DFT results

TiMnPd$_{2}$ [I4/mmm]; r2SCAN meta-GGA; average volume per atom 15.0 Å^3/atom
Mg$_{2}$CoMn$_{3}$O$_{6}$ [C2/m]; r2SCAN+U; average volume per atom 10.2 Å^3/atom
MnTh$_{2}$GeO$_{3}$ [P4/nmm]; r2SCAN meta-GGA; average volume per atom 16.4 Å^3/atom
LuCu5S4 [C2/m], no spin; DFT (PBE); average volume per atom 17.6 Å^3/atom